Simulation summary

DFT-LDA predicts that Sn substituting for Si in TiGeSi (F222) (1 in 12) (remark: doubtful: it includes the strain energy of another functional's geometry) has a substitution energy E_sub of 1.03 eV.

DFT (PBE) gives the (11-20) surface of NaCuCl2 (P3m1) (8.1 Å film) a mean distance to the closest neighbouring atom of 2.360 Å, a slab thickness between the outermost nuclei of 6.773 Å and a minimum distance between any two atoms of 2.243 Å.

LAK gives a neutral Sn monovacancy (V_Sn) (site 2 of 3) in ordered Sn₀.₂₅Si₀.₂₅Ge₀.₅ (P1) (24-atom supercell) a computed energy gap between occupied and unoccupied states of 0.000 eV.

DFT-LDA predicts that neutral Te on the S site (Te_S) in HfSTe (P6̄m2) (24-atom supercell, referenced to the pure elements) (remark: doubtful: it includes the strain energy of another functional's geometry) has a formation energy E_f of 1.05 eV.

r2SCAN+rVV10 gives a neutral Zr monovacancy (V_Zr) (site 2 of 2) in ordered Hf₀.₂₅Zr₀.₇₅SiS (I4mm) (24-atom supercell) a computed energy gap between occupied and unoccupied states of 0.000 eV.

PBE+D3(BJ) gives the (100) surface of SnSiO4 (P-421m) (9.1 Å film) a valence band maximum below the vacuum level of 7.36 eV.

r2SCAN meta-GGA gives Cu₂TlSe₂ (I4/mmm) a density of states within about 0.4 eV of the Fermi energy of 0.486 states/eV per atom.

DFT (PBEsol) predicts that PtPb (101̄0) (P6₃/mmc) (14.9 Å thick layer) has a mean distance to the closest neighbouring atom of 2.759 Å, a slab thickness between the outermost nuclei of 13.41 Å and a minimum distance between any two atoms of 2.704 Å.

DFT (PBE) predicts that ordered Hg₀.₅Zn₀.₅Se (112̄0) (P3m1) (8.3 Å thick layer) has a valence band maximum below the vacuum level of 5.60 eV.

PET-OMat-S (machine-learned potential) gives D1a WNi₄ (110) (8.0 Å thick layer) an E_surf of 2.58 J/m^2.

SevenNet-0+D3(BJ) (machine-learned potential) predicts that a two-dimensional (2D) nanosheet of Cd₂PCl (P3m1) (1 monolayer) has a cleavage energy Ecl of 0.24 J/m^2.

HSE06@PBE gives InGaAlN₃ (112̄0) (P3m1) (9.9 Å thick layer) a conduction band minimum below the vacuum level of 4.19 eV.

MACE-MPA-0 (machine-learned potential) gives PtNiGe (Pmmn) a V/N of 14.2 Å³/atom.

MACE-MPA-0 (machine-learned potential) predicts that neutral Te on the Ge site (Te_Ge) in rock salt GeTe (32-atom supercell, Ge-rich conditions) has a formation energy E_f of 0.80 eV.

r2SCAN meta-GGA gives a neutral interstitial H atom (Hᵢ) in TiSb₂ (I4/mcm) (24-atom supercell) a density of states within about 0.4 eV of the Fermi energy of 0.377 states/eV per atom.

DFT-LDA predicts that ordered TiGe₀.₇₅Si₁.₂₅ (C2) has a density of states within about 0.4 eV of the Fermi energy of 0.369 states/eV per atom.

r2SCAN meta-GGA gives a neutral Zn monovacancy (V_Zn) in ordered Zn₀.₂₅Cd₀.₇₅O (P4̄3m) (32-atom supercell, referenced to the pure elements) (remark: doubtful) a formation energy E_f of 6.45 eV.

MACE-MPA-0 (machine-learned potential) predicts that Zn₂Al₅ (C2/m) has a V/N of 16.2 Å³/atom.

DFT (PBE) gives Cd₃F₂Br₄ (100) (I4/mmm) (4.1 Å thick layer) an E_surf of 0.17 J/m^2.

DFT (PBE) gives ZrTaSi₄ (F222) a density of states within about 0.2 eV of the Fermi energy of 0.217 states/eV per atom.

DFT (PBEsol) predicts that TiN has a density of states within about 0.2 eV of the Fermi energy of 0.423 states/eV per atom and a mean Fermi speed of 7.045 10⁵ m/s.

DFT (PBE) gives Cs₃RbIrCuC₄ (P3m1) (remark: doubtful: it includes the strain energy of another functional's geometry) an E_f of 0.14 eV/atom.

PET-MAD-S 1.6 (machine-learned potential) predicts that cubic TlI (110) (5.9 Å thick layer) has an E_surf of 0.12 J/m^2.

HSE06 hybrid DFT gives a two-dimensional (2D) nanosheet of C (remark: doubtful) a work function Φ of 4.28 eV.